{"compound": "4H-SiC", "system": "Au at the C position (AuC), polytype 4H, site C_h, q = +1, N_def = 1E20 cm^-3, carrier scattering excluded", "method": "PBEsol (partly with r²SCAN force constants) + T-matrix and Boltzmann transport", "remark": "the same calculation in r2SCAN missed its lab check on dopants that give free carriers; the defect's scattering is probably a little low; from a small supercell, whose images affect the defect strongly", "average defect scattering rate of 2 THz phonons from the force-constant difference alone [ns⁻¹]": 15, "average defect scattering rate of 3 THz phonons from the force-constant difference alone [ns⁻¹]": 830, "average defect scattering rate of 4 THz phonons from the force-constant difference alone [ns⁻¹]": 120, "average defect scattering rate of 6 THz phonons from the force-constant difference alone [ns⁻¹]": 160, "average defect scattering rate of 8 THz phonons from the force-constant difference alone [ns⁻¹]": 170, "average defect scattering rate of 12 THz phonons from the force-constant difference alone [ns⁻¹]": 130}